| Compound | Symmetry | System | Method | Result |
|---|---|---|---|---|
| InAlGa4PAs5 | Cm, no. 8 | - | PET-OMat-S (machine-learned potential) | volume 24 Å³ per atom |
| AgBiOSe | P4/nmm, no. 129 | neutral Ag(i), vs. pure elements, 32 atoms/cell | r²SCAN+D3(BJ)+SOC | formation energy 2.0 eV |
| BeCd3S4 (beryllium cadmium sulfide) | I-42m, no. 121 | (1 0 0) slab, film thickness 14.0 Å | HSEsol | theoretical band gap 1.6 eV |
| BaMg2AgSi (barium magnesium silver silicide) | I4mm, no. 107 | neutral V(Ag), 25 atoms per supercell | vdW-DF-cx | density of states within about 0.4 eV of the Fermi level 0.462 states/eV per atom |